DFT results

The (10$\bar{1}$1) surface of Ba$_2$SeH$_2$ (P$\bar{3}$m1, No. 164) (17.3 Å thick) was studied in r2SCAN, where its valence band maximum below the vacuum level equals 2.98 eV.
The (010) surface of Bi3AsS3 (P21/m) (10.3 Å film) was studied in r2SCAN, where its valence band maximum below the vacuum level equals 4.77 eV.
Within PBEsol, the (100) surface of tetragonal Li2RbF3 (I4/mmm) (5.8 Å thick) is found to have a valence band maximum below the vacuum level of 6.76 eV.
Within r2SCAN+D4, the (100) surface of Ga5P3As2 (Imm2) (7.8 Å film) is found to have a valence band maximum below the vacuum level of 5.44 eV.
Within mBEEF, the (1 0 0) surface of Hg$_2$ZnSTe$_2$ (I$\bar{4}$m2, No. 119) (4.3 Å thick) is found to have a valence band maximum below the vacuum level of 5.41 eV.
The (1 0 0) surface of Mg$_2$C$_3$ (Pnnm, No. 58) (10.5 Å thick) was studied in PBEsol, where its valence band maximum below the vacuum level equals 4.78 eV.
Within HSE06, the (1 0 0) surface of MgHg$_2$S$_3$ (Cmc2$_1$, No. 36) (6.1 Å thick) is found to have a valence band maximum below the vacuum level of 6.71 eV.
The (0 1 0) surface of Tl$_4$InI$_5$ (Immm, No. 71) (3.4 Å thick) was studied in PBEsol, where its valence band maximum below the vacuum level equals 4.98 eV.
The (0 1 0) surface of Pb$_3$SnS$_4$ (P2$_1$/m, No. 11) (8.3 Å thick) was studied in PBEsol, where its valence band maximum below the vacuum level equals 4.61 eV.
The (1 1 0) surface of Fr$_2$ScInCl$_6$ (Fm$\bar{3}$m, No. 225) (11.6 Å thick) was studied in PBEsol, where its valence band maximum below the vacuum level equals 5.51 eV.
The (0 1 0) surface of Cu$_2$CdGeSeTe$_3$ (Cm, No. 8) (4.3 Å thick) was studied in N12, where its valence band maximum below the vacuum level equals 4.93 eV.
Within EV93, an ultrathin sheet of W$_2$Mo$_3$S$_6$Se$_4$ (Cm, No. 8) (2L) is found to have a valence band maximum below the vacuum level of 4.87 eV.
A slab model of the (100) surface of CuGa$_2$AsTe$_2$ (ca. 10 Å thick, in the ordered crystal's own setting, outermost As sites occupied by Bi) was studied in PBEsol, where its valence band maximum below the vacuum level equals 3.86 eV.
Within HSE06, the (11-20) surface of rhombohedral CuK4RbSb2 (R-3m) (11.8 Å thick) is found to have a valence band maximum below the vacuum level of 2.71 eV.
Within PBEsol, the (100) surface of CdZn2SeTe2 (I-4m2) (10.7 Å film) is found to have a valence band maximum below the vacuum level of 5.17 eV.
Within PBEsol, the (0 0 1) surface of Sc$_2$InN$_3$ (P4/nmm, No. 129) (13.6 Å thick) is found to have a valence band maximum below the vacuum level of 4.20 eV.
Within PBEsol, the (100) surface of Tl2ZnSiTe4 (I-42m) (12.5 Å film) is found to have a valence band maximum below the vacuum level of 5.21 eV.
The (0 1 0) surface of Bi$_4$S$_5$Se (C2/m, No. 12) (8.1 Å thick) was studied in PBEsol, where its valence band maximum below the vacuum level equals 5.38 eV.
Within HISS+SOC, the (0 1 0) surface of Pb$_2$Sn$_2$HgS$_5$ (Cm, No. 8) (8.3 Å thick) is found to have a valence band maximum below the vacuum level of 5.27 eV.
The (0 1 0) surface of Cd$_3$Hg$_2$STe$_4$ (P1, No. 1) (9.0 Å thick) was studied in PBEsol, where its valence band maximum below the vacuum level equals 5.23 eV.
Within r2SCAN, the (1 0 0) surface of Cd$_2$Hg$_3$Te$_5$ (Imm2, No. 44) (4.6 Å thick) is found to have a valence band maximum below the vacuum level of 5.36 eV.
Within LDA, the (1 0 0) surface of BeTl$_2$SiTe$_4$ (I$\bar{4}$2m, No. 121) (8.3 Å thick) is found to have a valence band maximum below the vacuum level of 5.45 eV.
Within HSE06, the (1 0 0) surface of AcOBr (P4/nmm, No. 129) (8.5 Å thick) is found to have a valence band maximum below the vacuum level of 6.29 eV.
Within r2SCAN, the (100) surface of CdZn4SSe4 (I-4m2) (4.0 Å film) is found to have a valence band maximum below the vacuum level of 5.81 eV.